PBE+rVV10L run on TaCu [P4/mmm] finished: calculated band gap = 0.00 eV